DFT results

ErPtBi (space group #216), in the unit cell of ErPtSb
functional: HSE
remark: doubtful: the run may have ended in a false, metastable or unconverged electronic or spin state
density of states within about 0.2 eV of the Fermi level: 2.232 states/eV per atom
spin polarisation near the Fermi level: -97.06 %
largest spin moment on one atom: 2.898 μB

MnFeGa2 (space group Fm-3m)
functional: WC
density of states within about 0.2 eV of the Fermi level: 1.004 states/eV per atom
mean Fermi velocity: 2.173 10⁵ m/s
spin polarisation near the Fermi level: -20.77 %
largest spin moment on one atom: 2.805 μB

TaNbMn (space group #74)
functional: r²SCAN+rVV10
density of states within about 0.2 eV of the Fermi level: 0.725 states/eV per atom
spin polarisation near the Fermi level: 46.40 %
largest spin moment on one atom: 2.171 μB

MgPd₂Cu (space group #225)
functional: LDA
density of states within about 0.2 eV of the Fermi level: 0.175 states/eV per atom
mean Fermi velocity: 9.657 10⁵ m/s
shear modulus (Hill average): 58.44 GPa
Young's modulus (Hill average): 156.0 GPa
elastic constant C11: 194.2 GPa
elastic constant C12: 139.1 GPa

rock-salt HfC (space group Fm-3m), +3% biaxial strain in the (111) plane, other dimensions held
functional: SG4
density of states within about 0.2 eV of the Fermi level: 0.149 states/eV per atom
energy relative to the unstrained cell: 40.26 meV/atom
mean in-plane stress, positive in tension: 16.62 GPa

A15 Nb₃Sn (space group #223), uniaxial strain ε = +0.8% along [001]
functional: r²SCAN-L
density of states within about 0.2 eV of the Fermi level: 1.384 states/eV per atom

L12 Pt3In (space group Pm-3m)
functional: WC
density of states within about 0.2 eV of the Fermi level: 0.771 states/eV per atom
mean Fermi velocity: 3.885 10⁵ m/s

FeGaGe (space group #216)
functional: LDA
density of states within about 0.2 eV of the Fermi level: 0.807 states/eV per atom
mean Fermi velocity: 4.375 10⁵ m/s

Zn₂Si (space group #225), -2% biaxial strain parallel to (001)
functional: HSE
density of states within about 0.2 eV of the Fermi level: 0.165 states/eV per atom
mean Fermi velocity: 10.22 10⁵ m/s
energy relative to the unstrained cell: 5.612 meV/atom
mean in-plane stress, positive in tension: -2.630 GPa

BaPdTe2 (space group I-4m2)
functional: SCAN+rVV10
density of states within about 0.2 eV of the Fermi level: 0.376 states/eV per atom
mean Fermi velocity: 4.848 10⁵ m/s

WPt₂Cu (space group #123), -1.5% biaxial strain parallel to (100)
functional: HSE
density of states within about 0.2 eV of the Fermi level: 0.287 states/eV per atom
mean Fermi velocity: 7.603 10⁵ m/s
energy relative to the unstrained cell: 10.01 meV/atom
mean in-plane stress, positive in tension: -7.524 GPa

ordered Cd₀.₂Zn₀.₈O (space group #139)
functional: OFR2
density of states within about 0.2 eV of the Fermi level: 0.016 states/eV per atom

Nb2W2CN3 (space group Pmm2), on the lattice of V2W2CN3
functional: rVV10
density of states within about 0.2 eV of the Fermi level: 0.267 states/eV per atom

La₂GaAl₂Ge (space group #187), -0.5% biaxial strain parallel to (0001)
functional: WC
density of states within about 0.2 eV of the Fermi level: 0.438 states/eV per atom
energy relative to the unstrained cell: 0.707 meV/atom
mean in-plane stress, positive in tension: -0.907 GPa

Nb₃W (space group #225)
functional: SOGGA
density of states within about 0.2 eV of the Fermi level: 1.049 states/eV per atom
mean Fermi velocity: 6.108 10⁵ m/s
shear modulus (Hill average): 53.50 GPa
Young's modulus (Hill average): 148.4 GPa
elastic constant C11: 326.5 GPa
elastic constant C12: 165.4 GPa

TaRh2 (space group Cmmm)
functional: HSE
density of states within about 0.2 eV of the Fermi level: 0.315 states/eV per atom

1T-ZrTe₂ (space group #164), uniaxial strain ε = +4.5% along [1-100]
functional: LDA (VWN)
density of states within about 0.2 eV of the Fermi level: 0.308 states/eV per atom
mean Fermi velocity: 3.883 10⁵ m/s

TaPdAl (space group #107)
functional: WC
density of states within about 0.2 eV of the Fermi level: 0.338 states/eV per atom
mean Fermi velocity: 4.823 10⁵ m/s

La2InCuSi2 (space group P-6m2)
functional: HSEsol+SOC
density of states within about 0.2 eV of the Fermi level: 0.458 states/eV per atom

NbPd3Zn2 (space group P4/mmm)
functional: optB86b-vdW
density of states within about 0.2 eV of the Fermi level: 0.399 states/eV per atom

WV₄C₅ (space group #187)
functional: r²SCAN
density of states within about 0.2 eV of the Fermi level: 0.883 states/eV per atom

Sc3Zn (space group I4/mmm)
functional: OFR2
density of states within about 0.2 eV of the Fermi level: 1.635 states/eV per atom
mean Fermi velocity: 1.679 10⁵ m/s

Zr₂Ru₃Si (space group #166)
functional: r²SCAN
density of states within about 0.2 eV of the Fermi level: 0.947 states/eV per atom
Drude plasma energy (mean over directions): 3.916 eV
Drude plasma energy (in the basal plane): 3.527 eV
Drude plasma energy (along c): 4.596 eV
resistivity times mean free path, ρλ (mean over directions): 11.08 10⁻¹⁶ Ω m²
resistivity times mean free path, ρλ (in the basal plane): 13.19 10⁻¹⁶ Ω m²

VAgZn₂ (space group #123), in the unit cell of VAgAl₂
functional: GGA-PBEsol
density of states within about 0.2 eV of the Fermi level: 0.604 states/eV per atom
mean Fermi velocity: 3.992 10⁵ m/s
Drude plasma energy (mean over directions): 4.680 eV
Drude plasma energy (in the basal plane): 4.963 eV
Drude plasma energy (along c): 4.055 eV
resistivity times mean free path, ρλ (mean over directions): 11.53 10⁻¹⁶ Ω m²